PBEsol+DMFT gives As2 Cr3 O2 Sr2 in I-4m2 (at 4 GPa) a computed bandgap energy of 0.00 eV.

r2SCAN+SOC predicts that Pd1 Pt1 Si4 in P4/mmm (at 5 GPa) has a computed bandgap energy of 0.00 eV.

DFT-LDA gives barium fluosilicate (BaSiF<sub>6</sub>) in Fm-3m (+3% biaxial strain in the (001) plane) a computed bandgap energy of 6.47 eV.

HSE gives Nb2 Ta1 W5 in I4/mmm a computed bandgap energy of 0.00 eV.